crystal, method, shortest nearest-neighbor distance across the interface [Å], potential step due to the interface dipole [eV]
cubic Ge(100) with a rhombohedral NaErS₂(10-14) overlayer, r2SCAN+rVV10, 2.44, -1.43